Calculated properties

[r2SCAN+rVV10] bare W(110), reaction HfCp(NMe2)3 → Hf(C5H5)(NMe2)2* + NMe2* (HfCp(NMe2)3 = (cyclopentadienyl)tris(dimethylamido)hafnium) at a full inhibitor layer of methanethiol (bound by MeSH → CH3S* + ½ H2; 8.1 per nm²), 1.48 nm² cell (remark: not checked against measurements; a surface atom is drawn up, over an unknown barrier; from a constrained structure, not a true saddle): TS energy relative to separated reactants = 5.08 eV, activation barrier relative to the adsorbed state = 5.83 eV, ΔE_TS, inhibited minus uninhibited surface, each at its best site = 8.05 eV
[rev-vdW-DF2] saddle point for Si migration into the Al/Ni-terminated (110) surface of NiAl, 1.4 Si atoms/nm², between its most stable site on the surface and that 2.15 to 4.3 Å deep: max. host atom displacement = 0.97 angstrom, host deformation energy = 4.27 eV
[r2SCAN+rVV10] (101) surface of α-cristobalite SiO2 at an initial F coverage of 4.9 nm⁻² and an added HF coverage of 1.2 nm⁻², 1.63 nm^2 surface supercell (remark: a rebuilt layer, which a real surface needn't reach): mean net atomic charge (Bader) before modification, surface Si that gains 1 added F neighbors = 3.37 e, q_Si from Bader analysis, averaged over surface Si with 1 bonded added F, after modification = 3.38 e, initial mean bond distance to back-bonded O neighbors, intact bonds, for surface Si that takes up 1 added F = 1.612 angstrom, avg. Si-O back bond length, modified surface, intact bonds, surface Si with 1 added F = 1.604 angstrom
[HSE06 on r2SCAN geometries] amorphous 1:1:2 indium-gallium-zinc oxide, O atom (bonded to 1 In, 1 Ga and 2 Zn; 3.23 Å from the defect) at an O vacancy (charge 0; the missing O was bonded to 1 In, 1 Ga and 2 Zn; nearest metals In at 1.5 Å, Zn at 2.2 Å, Zn at 2.3 Å, Ga at 2.7 Å and Zn at 3.5 Å) (remark: such values missed their lab check; a learned potential made the glass): NQCC C_Q for ¹⁷O = 3.08 MHz
[rev-vdW-DF2] CCCC adsorbed on Ni/Si-terminated NiSi(111): Bader charge on the adsorbate (net) = -3.67 e, work function change upon adsorption at one adsorbate per 1.16 nm² = 0.12 eV, highest harmonic wavenumber of the adsorbate = 1323 1/cm
[RPBE] the Σ33 (441)[1-10] symmetric tilt grain boundary in CsCl-type IrAl (remark: not checked against measurements): grain boundary energy = 1.257 J m⁻²
[r2SCAN+rVV10] XeF2 adsorbed on Mo(110), with half a layer of O in threefold hollows (2×1), coverage 0.89 per nm², reacted: split into Xe (unbound) and 2 × F (on Mo), 2 Xe-F bonds opened: shortest F-Mo bond length between adsorbate and surface = 2.10 angstrom
[RPBE ΔSCF on r2SCAN+rVV10 geometries] bare Rh(111), C atom (bonded to N and 2 C, and to Rh of the surface; one of 2 alike) of intact adsorbed benzotriazole, coverage 1.01 per nm² (remark: its lab check passed, but had no case like this): carbon 1s electron binding energy below the Fermi level after calibration against a single experimental peak = 285.32 eV
[HSE06-D3(BJ)//r2SCAN+rVV10] NiCl2(10-14) with a single NiCl2 unit added, reaction Ni* + 2 Cl* + TMEDA(g) → NiCl2(TMEDA)(g) (TMEDA = tetramethylethylenediamine) at the added Ni atom (originally bonded to 4 Cl), 1.44 nm^2 surface supercell (remark: not checked against measurements): energy of the overall reaction per atom removed = -0.90 eV
[r2SCAN meta-GGA] amorphous 10:1:1 indium-gallium-zinc oxide, In atom (bonded to 6 O; 2.63 Å from the defect) at interstitial H (charge -1; as a hydroxyl; nearest metals In at 2.6 Å, In at 2.7 Å, In at 2.7 Å, In at 2.8 Å and In at 2.9 Å) (remark: such values missed their lab check, which had only other elements; a learned potential made the glass; it may ionize in a larger cell; metals trap two of the electrons, and in HSE06 such forms are almost never as stable as charge +1): ¹¹⁵In C_Q = 77 MHz, η_Q = 0.66
[binary-encounter-Bethe (BEB) theory on Hartree-Fock orbitals with an ωB97M-V threshold] gaseous N2H, name: diazenyl radical (remark: not checked against measurements): electron energy at the ionization cross section maximum = 90 eV
[r2SCAN+rVV10] a free-standing (101) film of 3 cation layers cut from tetragonal (P42/nmc) ZrO2, indexed on a 3.6 × 3.6 × 5.2 Å cell, bare (remark: not checked against measurements): interlayer separation Δz between cation planes 1 and 2 (plane 1 at the surface, two-face average) = 2.903 angstrom
[HSE06-D3(BJ)//r2SCAN+rVV10] β-Si3N4(0001) with 6.0 surface NH2 and 6.0 surface NH species per square nanometre, reaction N-H* + SiHCl3 → N-SiHCl2* + HCl (first ligand exchange), periodic surface cell, 1.50 nm² (remark: r2SCAN+rVV10 missed its lab check on barriers; a lower path may exist): transition state energy with respect to the isolated reactants = -0.41 eV, reverse barrier from the adsorbed products = 0.54 eV
[CCSD(T)//ωB97X-D3(BJ)] W(NH3)(g) dissociating to W(g) and NH3(g) (remark: not checked against measurements; a ground state's spin is unsure): bond dissociation energy at 0 K = 1.05 eV
[a collision-limit estimate on r2SCAN-D4//PBE0-D3(BJ) with Lindemann falloff] gas-phase reaction CH2CCHC(CH2)OH → CH2CCHC(CH2)O + H (remark: not checked against measurements): log10(k_max / s⁻¹) at 300 °C in 100 Pa N2, with k_max an upper bound on the rate constant = -13.2
[rev-vdW-DF2] SiH4 on the Si/Ti-terminated (0001) surface of Ti5Si3 (remark: this method missed its lab check; the program warned about an electronic state): E_ad (negative = bound) = -2.40 eV
[r2SCAN meta-GGA] amorphous In-Ga-Zn oxide (In:Ga:Zn = 2:1:2), Zn atom (bonded to 4 O; 2.59 Å from the defect) at interstitial H (charge -1; as a hydroxyl; nearest metals Zn at 2.6 Å, In at 2.7 Å, In at 2.7 Å, In at 2.8 Å and Zn at 3.0 Å) (remark: such values missed their lab check; a learned potential made the glass; metals trap two of the electrons, and in HSE06 such forms are almost never as stable as charge +1; includes a lasting rearrangement of the glass): ⁶⁷Zn NMR quadrupolar coupling parameter C_Q = -18.7 MHz, η_Q = 0.59
[r2SCAN+rVV10] polar orthorhombic (Pca21) Hf0.75Zr0.25O2 with La on 12.5% of the cation sites and compensating vacancies on 3.12% of the O sites, fully relaxed (zero stress), one Hf21Zr7La4O62 SQS realization, single ferroelectric domain, Voigt axes 1 ∥ long lattice vector and 3 ∥ P counted from fluorite (remark: functionals disagree widely): clamped-ion term e33^(0) = 0.46 C/m², internal-relaxation part of the piezoelectric stress coefficient e33 = -0.42 C/m²
[r2SCAN-D4//ωB97X-D3(BJ)] loss of H⁻ from HfH2Cl on gas-phase electron attachment to leave neutral HfHCl (remark: not checked against measurements): thermochemical threshold E_th(0 K) = 2.53 eV
[r2SCAN+rVV10] Si(001)-(2×1):H, neutral S atom on Si's site, periodic surface cell, 2.36 nm² (remark: this method missed its lab check; includes a rearrangement of the surface): surface-layer segregation energy, referenced to the ninth layer, negative if favourable = -0.55 eV, energy change on moving the atom from the ninth to the third layer, beneath a dimer row = -0.40 eV
[PBE0-D3(BJ)//ωB97X-D3(BJ)] formation of the Nb(SH)4⁺/SH⁻ ion pair in electron collisions with free Nb(SH)5 molecules (remark: not checked against measurements): thermochemical threshold E_th(0 K) = 7.14 eV
[r2SCAN+rVV10] Pca2₁ Hf0.5Zr0.5O2 with 6.25% Sn on the cation sites, fully relaxed (zero stress), one Hf15Zr15Sn2O64 SQS realization, single ferroelectric domain, Voigt axes 1 ∥ long lattice vector and 3 ∥ P counted from fluorite (remark: not checked against measurements): d33 = -2.9 pm/V, d31 = -4.5 pm/V, d32 = -2.1 pm/V, d15 = -3.9 pm/V, d24 = 6.3 pm/V, clamped-film piezoelectric coefficient d33,f along c = -4.70 pm/V
[PBE0-D3(BJ)//ωB97X-D3(BJ)] gaseous CFCl2, name: dichlorofluoromethyl radical (remark: not checked against measurements): vertical ionization energy = 9.28 eV, vertical electron affinity (VEA) = 0.56 eV, vertical detachment energy of the anion = 3.19 eV
[r2SCAN meta-GGA] amorphous In-Ga-Zn oxide (In:Ga:Zn = 2:3:1), O atom (bonded to 3 In; to 3 In and 1 Ga without the defect; 1.65 Å from the defect) at interstitial H (charge -1; as a hydroxyl; nearest metals Ga at 2.5 Å, Ga at 2.7 Å, In at 2.8 Å, In at 3.0 Å and Ga at 3.2 Å) (remark: not checked against measurements; a learned potential made the glass; it may ionize in a larger cell; metals trap two of the electrons, and in HSE06 such forms are almost never as stable as charge +1; without the cell's charged background, about 0.2 eV higher per unit of positive charge; with the core hole its sign may differ): initial-state chemical shift of the O 1s binding energy from its mean in the defect-free film = -0.56 eV, initial-state O 1s core-level shift (CLS) from the same atom's binding energy in the pristine structure = -0.84 eV
[r2SCAN meta-GGA] amorphous 4:1:1 indium-gallium-zinc oxide, Ga atom (bonded to 4 O; 3.03 Å from the defect) at interstitial H (charge -1; as a hydroxyl; nearest metals In at 2.4 Å, In at 2.4 Å, In at 2.5 Å, In at 2.9 Å and Ga at 3.0 Å) (remark: not checked against measurements; a learned potential made the glass; metals trap two of the electrons, and in HSE06 such forms are almost never as stable as charge +1; includes a lasting rearrangement of the glass; without the cell's charged background, about 0.2 eV higher per unit of positive charge; with the core hole its sign may differ): initial-state chemical shift of the Ga 1s binding energy from its mean in the defect-free film = -0.14 eV, initial-state Ga 1s core-level shift (CLS) from the same atom's binding energy in the pristine structure = -0.17 eV
[ωB97X-D3(BJ)] gaseous MoO2(CH2SiH2CH2SiH2Br)Br: μ_tot = 3.34 D
[HSE06 + one-dimensional multiphonon theory] diamond cubic elemental silicon (space group Fd-3m, no. 227), gallium–carbon complex (Ga_{Si}–C_{i}), μ_tot(q = 0) = 1 μB, μ_tot(q = -1) = 0 μB, q = 0 in a metastable atomic configuration (remark: from an extrapolated curve; other routes probably dominate; such values missed their lab check badly, and real capture can be far faster): hole capture cross section by direct multiphonon emission at 300 K for the defect in charge state -1 = 4.3e-22 cm², hole capture cross section by direct multiphonon emission at 150 K for the defect in charge state -1 = 1.6e-23 cm², hole capture cross section by direct multiphonon emission at 450 K for the defect in charge state -1 = 6.6e-21 cm², nonradiative hole capture coefficient at 300 K, direct multiphonon emission, for a centre initially in charge state -1 = 6.7e-15 cm³/s, thermal activation energy of σ_p near 300 K, hole capture by the defect in charge state -1 = 0.16 eV
[RPBE//rev-vdW-DF2] reaction CH2NH2* → CH2* + NH2* on Mo/Si-terminated tetragonal MoSi2(110) (remark: not checked against measurements): surface reaction energy ΔE, each adsorbate in its own cell = -0.54 eV
[r2SCAN+rVV10] amorphous Al2O3 with 7.2 OH per nm², reaction MoCl5 → MoCl5* (between the inhibitors) at a full inhibitor layer of bis(dimethylamino)dimethylsilane (bound by SiMe2(NMe2)2 + H* → SiC4H12N* + C2H7N; 1.8 per nm²), 1.11 nm² cell (remark: not checked against measurements; one patch of a glass that a learned potential made; the slab has a lower form): energy of the adsorbed products relative to the separated reactants = -1.91 eV
[r2SCAN on r2SCAN+rVV10 geometries] pristine C54 TiSi2(001), surface Si atom (bonded to 2 Si and 4 Ti, and to Si of the adsorbate; 0.1 Å above the adsorbate-free surface's top heavy atom) beside intact adsorbed Si2Cl6, surface coverage 0.64 nm⁻² (remark: the thin slab distorts; the surface is metastable, as it has a lower form; partly dissociated, with a bond stretched by over 18%; at best metastable, as a reacted form is lower; a bond of the surface opens): ground-state q_Bader(Si) = -0.28 e, Bader charge of Si with the core hole (hole charge included) = -1.04 e
[DFT-LDA] parallel bilayer of SnS2 on H-MoTe2 in AbA CaB stacking, stacking listed bottom to top, anions in uppercase, layers strained to a common in-plane lattice constant (remark: not checked against measurements; rough, as the gap is nearly or fully closed): theoretical band gap = 0.02 eV
[ωB97X-D3(BJ)] gaseous AlCl2(OSiMe3)⁻, doublet, anion of: dichloro(trimethylsiloxo)aluminium: central atom–ligand distance d(Al–Cl) = 2.206 angstrom, r(Al-O) = 1.740 angstrom, Cl-Al-Cl bond angle = 106 °, narrowest Cl–Al–O angle = 107 °, ∠(Cl–Al–O)_max = 108 °